Calculated properties

LAK on r²SCAN geometries predicts that an O atom (bonded to 3 In and 1 Zn; 3.36 Å from the defect) at an O vacancy holding one H (charge +1; as H on metal; the missing O was bonded to 1 In, 1 Ga and 2 Zn; nearest metals Ga at 1.9 Å, Zn at 2.1 Å, Zn at 2.5 Å, In at 2.6 Å and Ga at 3.5 Å) in amorphous phase of InGaZnO₄ (3 K/ps quench) (remark: such values missed their lab check; a learned potential made the glass; the sign means little, as η is near 1) has a NQCC C_Q for ¹⁷O of -1.93 MHz.